Simulation summary

Q: What does LDA on r²SCAN+rVV10 geometries give for a free-standing (010) slab of polar orthorhombic (Pca21) HfO2 with 4 cation layers (polar axis c, with 2 × (O replaced by 2 F) on each face per 26 Å² cell) (remark: not checked against measurements; the bare film is only metastable; it may have no barrier to the lower form; only metastable)?
A: The formation energy of the F-substituted slab from the clean slab and HF with loss of H2O, per O replaced by 2 F (negative if favourable) is -2.560 eV.

Q: What does HSE06 (relaxed in HSE06) give for Cl_O in amorphous In-Ga-Zn-O (In:Ga:Zn = 1:4:1) (remark: a learned potential made the glass; not checked against measurements; the sites that gave a value needn't be typical; some of the neutral vacancies are shallow in r2SCAN, and may ionise in a larger cell)?
A: The standard deviation over sites of the Fermi level, counted upwards from the conduction band minimum, at which the ion takes two electrons and parts into a neutral O vacancy and a distant ion (charge +1) is 0.23 eV.

Q: What does DD-r²SCAN give for Si on Ge's site next to interstitial H in diamond-cubic Ge (Fd-3m) (net spin 0 μB at charge +1 and 1 μB at charge 0) (remark: one charge is never the lowest (negative U))?
A: The generalised configuration coordinate offset ΔQ between the +1 and 0 charge states is 1.07 amu^½ Å and the max. atomic displacement, +1/0 is 0.05 angstrom.

Task: estimate the r²SCAN + T-matrix and Boltzmann transport result for a Fe_{Si} center in zinc-blende GeSi (ordered model, charge -2, 4 unpaired electrons, no free-carrier scattering, 1e20 defects/cm³) (remark: this method missed its lab check on dopants that give free carriers; leaves out scattering by the defect's spin or reorientation; the real, disordered material conducts heat much less well).
Answer: 300 K lattice thermal conductivity with phonon MFPs boundary-limited to 20 nm 7.48 W/(m·K), 300 K lattice thermal conductivity with phonon MFPs boundary-limited to 100 nm 14.9 W/(m·K) and 300 K lattice thermal conductivity with phonon MFPs boundary-limited to 1000 nm 26.6 W/(m·K)

Task: estimate the PBE0-D3(BJ)//ωB97X-D3(BJ) result for the gas-phase dissociative electron attachment e⁻ + Cr(CO)5(PF3) → Cr(CO)5 + PF3⁻ (remark: not checked against measurements).
Answer: thermodynamic threshold energy at 0 K 2.01 eV

Task: estimate the GGA-PBEsol result for the band of the symmetric Mo-O stretch of O bonded to Mo (one mode per cell) at the reacting site after the step O-H* + MoO2Cl2 → O-MoO2Cl* + HCl on OH-terminated Si(111) (one OH per surface Si atom) (1.2 nm² cell) (remark: an idealized termination; the product may have lower forms).
Answer: harmonic vibrational frequency 964 cm⁻¹

Task: estimate the ωB97M-V/SMD//B3LYP-D4 with 12 explicit outer waters and a learned potential's vibrations result for the aqueous conversion of [Sc(H3SiO4)(OH)(H2O)4]⁺ (octahedral, singlet, ligand bound by 1 O, protonated at O ×3) to [Sc(H3SiO4)(OH)(H2O)5]⁺ (capped octahedral, singlet, ligand bound by 1 O, protonated at O ×3) (balanced by liquid water; ligand, in any protonation state: silicate) (remark: not checked against measurements; unsure by about 10 kJ/mol).
Answer: standard Gibbs free energy change at 25 °C 17.0 kJ mol⁻¹

Task: estimate the harmonic transition-state theory on RPBE//rev-vdW-DF2 result for the reaction PtCl2(CO)2* → PtCl2(CO)* + CO* on Si-terminated PtSi(011) (axes b < a < c) precovered with 5.7 I per nm² (1.58 nm² cell) (remark: the surface itself rearranges; it may split as it lands; the layer rearranges into a higher form than its reference, and a lower one may exist; getting through the layer probably has a higher barrier; only an estimate, as no saddle converged; may be too fast, as any rise to the separated fragments isn't counted; the reactant is unbound in this method, so this means little).
Answer: log10(kf/s⁻¹) at 200 °C -15.9, log10(kf/s⁻¹) at 300 °C -10.8 and log10(kf/s⁻¹) at 400 °C -7.3

Q: What does rev-vdW-DF2 give for an ordered monolayer of the thiol C12H10S (R-SH → RS* + ½ H2, R = biphenyl-4-yl) on clean Co(0001) single-crystal surface (3.17 molecules per nm², 1 per cell) (remark: this kind of calculation missed its lab check; such changes were mostly too negative)?
A: The ΔΦ is -1.38 eV.

Q: What does r²SCAN give for the 48 Zn atoms in amorphous In-Zn-O with In:Zn = 1:2 (defect-free, quenched sample 5) (remark: not checked against measurements; a learned potential made the glass)?
A: The rms deviation of per-atom initial-state Zn 1s shifts from their mean is 0.24 eV, the most negative Zn 1s core-level binding-energy shift from the average (initial-state approximation) is -0.74 eV and the largest positive deviation of the initial-state Zn 1s core-electron binding energy (CEBE) from its mean over the atoms is 0.54 eV.

Q: What does HISS give for oxygen interstitial close to the amorphous HfO2/amorphous SiO2 interface (4.0 Å into the amorphous SiO2 from interface 1, bonded to 2 O at charge +2, bonded to 3 Hf at charge -2, Fermi level at the VBM of amorphous HfO2, against O2 molecules) (remark: one site in one model; the defect moves or rebonds away from this site; not converged with the cell's size; its depth differs with its charge; not checked against measurements)?
A: The formation energy for a defect charge of -2 is 5.70 eV.

Q: What does r²SCAN+rVV10 give for Mg/V co-doped rocksalt AlN with 25% Mg and 12.5% V on the cation sites (stress-free, one quasi-random Al30Mg12V6N48 cell)?
A: The ECN(Al) is 5.8, the mean bond length around Al is 2.032 angstrom, the ECN(V) is 4.6, the mean bond length around V is 1.918 angstrom, the ECN(Mg) is 5.9 and the mean bond length around Mg is 2.122 angstrom.